crystal & space group & case & method & remark & surface energy [J/m2] & measured \\
\hline
tetragonal yttrium oxychloride & P4/nmm, no. 129 & (100) surface, 3.9 Å thick & PBEsol & - & 0.53 & - \\
NaAgCo2O4 & C2/m & (010) surface, 7.2 Å film & PET-MAD-S 1.6 (machine-learned potential) & - & 1.77 & - \\
Au3 In1 & Pmmn, no. 59 & (100) surface, 9.4 Å thick & revPBE+D3 & doubtful: it includes the strain energy of another functional's geometry & 1.53 & - \\
CoAl (cobalt aluminide) & Pmmn, no. 59 & (100) surface, 6.7 Å thick & PBE & - & 1.95 & - \\
MgCd2ZnTe4 & Cm & (010) surface, 11.5 Å film & PBE+U & doubtful: it includes the strain energy of another functional's geometry & 0.23 & - \\
Cu3Au-type MnPt₃ & - & (111) surface, 8.9 Å thick & PET-OMat-S (machine-learned potential) & - & 1.57 & - \\
B2 N1 P1 & R3m, no. 160 & (112̄0) surface, 8.7 Å thick & PET-OMAD-S (machine-learned potential) & - & 0.72 & - \\
In3P2As & P3m1 & (11-20) surface, 6.4 Å film & r2SCAN & - & 0.70 & - \\
Cr2CO & P-6m2 & (11-20) surface, 8.2 Å film & PET-MAD-S 1.6 (machine-learned potential) & - & 2.28 & - \\
Pb4SnSe5 & I4/mmm & (100) surface, 8.6 Å film & PBE & doubtful: it includes the strain energy of another functional's geometry & 0.31 & - \\
Cd3 Hg2 S3 Se2 & R3m, no. 160 & (112̄0) surface, 8.6 Å thick & PBE+D3(BJ) & doubtful: it includes the strain energy of another functional's geometry & 0.42 & - \\
beta-molybdenum disilicide & - & (0001) surface, 8.8 Å thick & r2SCAN & - & 2.14 & - \\
S3 Te1 & Im3̄m, no. 229 & (111) surface, 6.4 Å thick & PBE & - & 0.05 & - \\
baddeleyite (zirconium dioxide) & - & (001) surface, 10.4 Å thick & PBEsol & - & 1.52 & ZrO2 (monoclinic, P21/c): mean surface energy = 2.9 J/m² (surface enthalpy, hydrated surface, averaged over facets, calorimetry on nanoparticles) \\
SrSi₂ (strontium disilicide) & R3̄m, no. 166 & (112̄0) surface, 5.8 Å thick & PBE & doubtful: it includes the strain energy of another functional's geometry & 0.82 & - \\
Cd1 Mg2 O4 Zn1 & P3m1, no. 156 & (112̄0) surface, 8.4 Å thick & PBEsol+D3 & doubtful: it includes the strain energy of another functional's geometry & 1.41 & - \\
SrSi & Cmcm & (100) surface, 7.1 Å film & rev-vdW-DF2 & doubtful: it includes the strain energy of another functional's geometry & 1.08 & - \\
Al1 Ga1 In2 P4 & P3m1, no. 156 & (112̄0) surface, 6.1 Å thick & PBE & - & 0.61 & - \\
zinc-blende indium phosphide & - & (110) surface, 4.2 Å thick & WC & doubtful: it includes the strain energy of another functional's geometry & 0.56 & surface energy = 0.86 J/m² ((110) face, fracture surface energy) \\
FeB-type HfSi & Pnma & (100) surface, 3.4 Å film & WC & doubtful: it includes the strain energy of another functional's geometry & 2.60 & - \\
KYF₄ (potassium yttrium tetrafluoride) & R3̄m, no. 166 & (112̄0) surface, 6.0 Å thick & SevenNet-l3i5 (machine-learned potential) & - & 0.36 & - \\
Ti1 W2 & Fmmm, no. 69 & (100) surface, 7.9 Å thick & SevenNet-l3i5 (machine-learned potential) & - & 3.79 & - \\
CuZn & R-3m & (10-10) surface, 4.5 Å film & SevenNet-l3i5 (machine-learned potential) & - & 1.04 & - \\
Ge1 Si3 Ti1 Zr1 & C2, no. 5 & (100) surface, 10.9 Å thick & PBE & - & 1.50 & - \\